Computed values

- amorphous Al2O3 with 7.2 F per nm², reaction AlBr2* + F* + HBr(g) → AlBr3* + HF(g) at a top Al atom (originally bonded to 2 O and 2 F), 1.11 nm² cell: HSE06-D3(BJ)//r2SCAN+rVV10 (remark: not checked against measurements; a state may be metastable; one patch of a glass that a learned potential made; the surface is metastable, as it has a lower form) energy of reaction for ligand uptake 1.29 eV